With r2SCAN, we obtain for orthorhombic PdAu2Zn4 [Cmmm, #65] an electrons per atom (filled shells, Pd 4d) of 9.6, a band centre from the Fermi level (filled shells, Pd 4d) of -3.12 eV, an electrons per atom (filled shells, Au 5d) of 9.8, a band centre from the Fermi level (filled shells, Au 5d) of -5.30 eV, an electrons per atom (filled shells, Zn 3d) of 10 and a band centre from the Fermi level (filled shells, Zn 3d) of -7.59 eV. Calculations on Pa6BCl15 [Im-3m] with r²SCAN+rVV10 yield an electrons per atom (filled shells, Pa 6d) of 2.3, an electrons per atom (filled shells, Pa 5f) of 1.7, a band centre from the valence band top (filled shells, Pa 5f) of -1.18 eV, an electrons per atom (filled shells, B 2p) of 2.2, a band centre from the valence band top (filled shells, B 2p) of -1.37 eV and an electrons per atom (filled shells, Cl 3p) of 5.2. With r²SCAN+rVV10, we obtain for Y4SiTe2S [P2/m] an electrons per atom (filled shells, Te 5p) of 4.6, a band centre from the Fermi level (filled shells, Te 5p) of -3.98 eV, an electrons per atom (filled shells, S 3p) of 4.7 and a band centre from the Fermi level (filled shells, S 3p) of -5.23 eV. Calculations on KPt3AlO8 [Cm] with r2SCAN yield an electrons per atom (filled shells, O 2p) of 4.9 and a band centre from the valence band top (filled shells, O 2p) of -4.14 eV. With r²SCAN+rVV10, we obtain for monoclinic CeSeBr [P21/c, #14] an electrons per atom (filled shells, Ce 5d) of 1.7, an electrons per atom (filled shells, Ce 4f) of 1.2, a band centre from the valence band top (filled shells, Ce 4f) of -0.27 eV, an electrons per atom (filled shells, Se 4p) of 4.6, a band centre from the valence band top (filled shells, Se 4p) of -2.46 eV and an electrons per atom (filled shells, Br 4p) of 5.3. With r2SCAN, we obtain for tetragonal Ca2Rh4Ga3Sn [P-4m2, #115] an electrons per atom (filled shells, Sn 5s) of 1.3, a band centre from the Fermi level (filled shells, Sn 5s) of -8.05 eV, an electrons per atom (filled shells, Sn 5p) of 2.6 and a band centre from the Fermi level (filled shells, Sn 5p) of -3.54 eV. With r2SCAN, we obtain for tetragonal Ba2PdPt3Al4 [P-4m2, #115] an electrons per atom (filled shells, Al 3p) of 2.2 and a band centre from the Fermi level (filled shells, Al 3p) of -3.21 eV. Calculations on monoclinic C5H4INO [P21/c, #14] with r²SCAN+rVV10 yield an electrons per atom (filled shells, N 2p) of 3.5, a band centre from the valence band top (filled shells, N 2p) of -6.10 eV, an electrons per atom (filled shells, I 5p) of 4.9 and a band centre from the valence band top (filled shells, I 5p) of -1.89 eV. With r2SCAN, we obtain for orthorhombic Mg14AlSb [Amm2, #38] an electrons per atom (filled shells, Al 3p) of 3.1, a band centre from the Fermi level (filled shells, Al 3p) of -2.94 eV, an electrons per atom (filled shells, Sb 5s) of 1.8, a band centre from the Fermi level (filled shells, Sb 5s) of -9.77 eV, an electrons per atom (filled shells, Sb 5p) of 4.4 and a band centre from the Fermi level (filled shells, Sb 5p) of -3.59 eV. With r²SCAN+rVV10, we obtain for triclinic C38H32O4Si4 [P-1, #2] an electrons per atom (filled shells, O 2p) of 5.2 and a band centre from the valence band top (filled shells, O 2p) of -4.64 eV. Calculations on orthorhombic Y6Rh2Sn [Immm, #71] with r2SCAN yield an electrons per atom (filled shells, Sn 5p) of 3.2 and a band centre from the Fermi level (filled shells, Sn 5p) of -2.42 eV. With r2SCAN, we obtain for orthorhombic Ag2Se (silver selenide) [Cmcm, #63] an electrons per atom (filled shells, Ag 4d) of 9.8, a band centre from the valence band top (filled shells, Ag 4d) of -3.96 eV, an electrons per atom (filled shells, Se 4p) of 4.8 and a band centre from the valence band top (filled shells, Se 4p) of -3.14 eV. Calculations on orthorhombic Nb2O2(SO4)3 [Pna21, #33] with r2SCAN yield an electrons per atom (filled shells, Nb 4d) of 2.6, a band centre from the valence band top (filled shells, Nb 4d) of -3.53 eV, an electrons per atom (filled shells, S 3p) of 1.2, a band centre from the valence band top (filled shells, S 3p) of -6.33 eV, an electrons per atom (filled shells, O 2p) of 4.8 and a band centre from the valence band top (filled shells, O 2p) of -2.84 eV. Calculations on monoclinic C8H10Mn3N8O10 [P21/c, #14] with r²SCAN+rVV10 yield an electrons per atom (filled shells, Mn 3d) of 5.2, a band centre from the valence band top (filled shells, Mn 3d) of -2.44 eV, an electrons per atom (filled shells, C 2p) of 1.9, a band centre from the valence band top (filled shells, C 2p) of -7.17 eV, an electrons per atom (filled shells, O 2p) of 4.8 and a band centre from the valence band top (filled shells, O 2p) of -5.81 eV. Calculations on rhombohedral Ag7Sb9O25 [R3m, #160] with r2SCAN yield an electrons per atom (filled shells, O 2p) of 5.1 and a band centre from the valence band top (filled shells, O 2p) of -3.34 eV. Calculations on monoclinic Ba3Au4Bi2 [C2/m, #12] with r²SCAN+rVV10 yield an electrons per atom (filled shells, Ba 5p) of 6.0, a band centre from the Fermi level (filled shells, Ba 5p) of -13.60 eV, an electrons per atom (filled shells, Au 5d) of 9.8, a band centre from the Fermi level (filled shells, Au 5d) of -4.12 eV, an electrons per atom (filled shells, Bi 6s) of 1.8 and a band centre from the Fermi level (filled shells, Bi 6s) of -10.64 eV.